At the GGA-PBEsol level, Zr randomly substituted for Al in nickel monoaluminide [Pm3̄m] (11.8 defects per 100 lattice sites, i.e. 24% of the Al sublattice) shows a shortest Zr–Zr distance of 2.90 Å, a closest Zr···Al contact of 2.76 Å, a closest Zr···Ni contact of 2.38 Å, a shortest Al–Al distance of 2.71 Å, a closest Al···Ni contact of 2.25 Å and a shortest Ni–Ni distance of 2.43 Å.